With dielectric-dependent range-separated hybrid r2SCAN, we obtain for Fe atom occupying the B lattice site of a freestanding h-BN single layer a stable charge state at midgap Fermi level of 0.00 e, a most positive thermodynamically stable charge of 1 e and a lowest stable charge state of -1 e.
With DFT (r2SCAN), we obtain for a Ga atom (bonded to 5 O; 3.57 Å from the defect) at an O vacancy holding one H (charge -1; as H on metal; the missing O was bonded to 2 Ga and 1 Zn; nearest metals Ga at 1.6 Å, Ga at 1.6 Å, Zn at 2.3 Å, Ga at 2.9 Å and Ga at 3.1 Å) in amorphous Ga-Zn oxide (Ga:Zn = 5:1) (remark: such values missed their lab check; a learned potential made the glass; metals trap two of the electrons; the sign means little, as η is near 1) a NQCC C_Q for Ga-71 of 11.1 MHz and a η<sub>Q</sub> of 0.94.
With r2SCAN+rVV10//rev-vdW-DF2, we obtain for HCOOH* → HCO* + OH* on (CH<sub>3</sub>)<sub>3</sub>CN-precovered Mo(110) (2.9 (CH<sub>3</sub>)<sub>3</sub>CN/nm²) (1.75 nm² cell) (remark: the same calculation in rev-vdW-DF2 missed its lab check on clean surfaces' barriers; any barrier to entering the layer is left out) an E<sub>TS</sub> relative to the gas-phase reactant of -1.19 eV.
With r2SCAN+rVV10 on r2SCAN geometries, we obtain for interstitial Au in a-SiCN:H with 39 at.% H (mean over cells' lowest sites) (remark: not checked against measurements; the glass is a bond-switching model; charge or spin leaves the guest in some cells; a charge between them is left out, as it didn't stay on the guest; inside a band) a (+1/+3) CTL above the VBM of -0.55 eV.
With PBEsol ΔSCF on r2SCAN+rVV10 geometries, we obtain for an O atom (bonded to C, and to Ti of the surface; one of 2 alike) of intact adsorbed Mo(CO)6 on pristine (101) facet of anatase TiO<sub>2</sub> (coverage 0.86 per nm²) (remark: its lab check passed, but had no case like this) an O 1s core-level binding energy (CLBE, from the surface's pre-adsorption vacuum level, aligned to one measured peak) of 539.39 eV and a ΔBE(O 1s) vs. the substrate peak of 3.72 eV.
Calculations on the reaction Co(CH2CHCH2)(CO)3(g) + Si2Cl6(g) + 2 H2(g) → CoSi2(s) + 3/2 C2H2(g) + 3 CO(g) + 6 HCl(g) with ωB97M(2) with measured sublimation enthalpies and rev-vdW-DF2's formation energy of the solid (remark: the same calculation in ωB97M-V missed its lab check) yield an enthalpy change of the reaction at 298 K of 9.58 eV.
Calculations on a magnesium substitutional on silicon in zinc-blende silicon carbide (3C polytype, charge 0, spin 1, about C3v symmetry) with r2SCAN on HSE06 geometries (remark: such values missed their lab check; not corrected for spin contamination) yield a spin-spin contribution to the zero-field splitting D of 1589 MHz and a magnitude of the zero-field splitting parameter E (spin-spin contribution only) of 0.00 MHz.
With RPBE//rev-vdW-DF2, we obtain for the reaction Al(CH3)F* → Al(CH3)* + F* on Al/Rh-terminated RhAl(110) precovered with 6.9 Al(CH3) per nm² (1.01 nm² cell) (remark: this method puts whole depositions too far uphill; the layer rearranges into a higher form than its reference, and a lower one may exist; an adsorbed state may be short-lived; the surface itself rearranges) a reaction energy at infinite separation of the adsorbed species of 0.10 eV.
Calculations on gaseous Ti(NMe2)3(SMe) (name: tris(dimethylamido)(methanethiolato)titanium) with binary-encounter-Bethe (BEB) theory on G0W0 levels//ωB97X-D3(BJ) (remark: not checked against measurements) yield an electron collisional ionisation rate coefficient in a Maxwellian plasma with kT_e = 2 eV of 1.8e-15 m³/s, an electron collisional ionisation rate coefficient in a Maxwellian plasma with kT_e = 3 eV of 1.1e-14 m³/s, an electron collisional ionisation rate coefficient in a Maxwellian plasma with kT_e = 5 eV of 6.2e-14 m³/s and an electron collisional ionisation rate coefficient in a Maxwellian plasma with kT_e = 10 eV of 2.9e-13 m³/s.
Calculations on an O atom (bonded to 2 In, 1 Ga and 1 Zn; 3.55 Å from the defect) at interstitial H (charge -1; as H on metal; nearest metals Ga at 1.7 Å, In at 2.1 Å, In at 2.1 Å, In at 2.9 Å and Ga at 3.2 Å) in amorphous In-Ga-Zn oxide (In:Ga:Zn = 3:2:1) with LAK on r2SCAN geometries (remark: such values missed their lab check; a learned potential made the glass; usually not the lowest form at this charge) yield a ¹⁷O C_Q of 2.56 MHz.
Calculations on an In atom (with a share of the trapped electrons; neighbours O at 2.13, 2.14, 2.24 and 2.35 Å; nearest metal In at 2.79 Å; 2.84 Å from the defect) at interstitial H (charge -1; as a hydroxyl; nearest metals Ga at 2.6 Å, In at 2.7 Å, In at 2.9 Å, In at 2.9 Å and Ga at 2.9 Å) in amorphous In-Ga-O with In:Ga = 1:1 with HSE06 on r2SCAN geometries (remark: such values missed their lab check, which had only other elements; a learned potential made the glass; metals trap two of the electrons, and in HSE06 such forms are almost never as stable as charge +1) yield a nuclear quadrupole interaction constant C_Q(¹¹⁵In) of -268 MHz and a η<sub>Q</sub> of 0.49.
With DFT (r2SCAN), we obtain for the substitutional Zr-S pair (both on Cu sites) in Cu (copper) [Fm-3m] (108-site supercell, 4.57 Å apart, on lattice sites 4.37 Å apart, sharing 2 host neighbours) a relaxation volume change ΔV<sub>rel</sub> on pairing of 0.4 Å^3, a largest displacement among the host lattice atoms of 0.12 angstrom, a q<sub>Bader</sub>(Zr) of 1.51 e, a closest Zr-Cu contact of 2.62 angstrom, an off-center displacement of Zr of 0.03 angstrom and a q<sub>Bader</sub>(S) of -0.75 e.